{"formula": "HNMe2 adsorbed on α-quartz SiO2(0001) with 9.7 geminal silanols per nm²", "case": "undissociated, 0.70 molecules/nm²", "xc": "r2SCAN+rVV10", "deformation energy of the surface [eV]": 2.03, "deformation energy of the adsorbate [eV]": 0.05, "interaction energy of the strained adsorbate and surface in the distortion/interaction analysis [eV]": -2.89, "nonlocal vdW term of the adsorption energy [eV]": -0.19}